oxygen vacancy with 2 neighboring O replaced by 2 N near the interface between amorphous SiO2 and amorphous InGaZnO4 (model 2), in the amorphous InGaZnO4, 1.3 Å away from interface 2 | TASK (remark: one site in one model; a metastable level in HSE06; the glass itself may hold the carrier; a nearby site is lower; a lower state of another sort isn't counted; the defect moves or rebonds away from this site; includes a wider rearrangement of the stack; an unsure charge correction; the same calculation in HSE06 missed its lab check) | ε(+3/+2) − E_VBM, a-InGaZnO4 0.75 eV
defect complex of an oxygen vacancy and an added nitrogen atom near the a-Al2O3/a-InGaZnO4 heterointerface, in the amorphous InGaZnO4, 0.7 Å away from interface 2 | TASK (remark: one site in one model; a metastable level in HSE06; includes a wider rearrangement of the stack; an unsure charge correction; the same calculation in HSE06 missed its lab check) | ε(+3/+2) − E_VBM, a-InGaZnO4 1.10 eV